Simulation summary

Task: estimate the PBEsol ΔSCF on r2SCAN+rVV10 geometries result for a surface Co atom (bonded to 9 Co, and to N and F of the adsorbate; 0.3 Å above the adsorbate-free surface's top heavy atom) beside reacted NF3 (split into N (on Co) and 3 × F (on Co)) on uncovered (0001) face of cobalt (coverage 1.19 per nm²) (remark: its lab check passed, but had no case like this; other products may be lower; about the mean of a spin-split line).
Answer: EB(Co 2p3/2) − EB(substrate Co 2p3/2) -0.19 eV

Task: estimate the RPBE ΔSCF on r2SCAN+rVV10 geometries result for a surface Co atom (bonded to H and 7 Si; 0.5 Å below the adsorbate-free surface's top heavy atom) beside reacted SiH3(NEt2) (split into C4H12NSi (on Co and Si) and H (on Co and Si)) on Si-terminated bare CoSi2(111) surface (outermost trilayer Si-Co-Si) (coverage 0.91 per nm²) (remark: its lab check passed, but had no case like this; other products may be lower).
Answer: EB(Co 2p3/2) − EB(substrate Co 2p3/2) -0.09 eV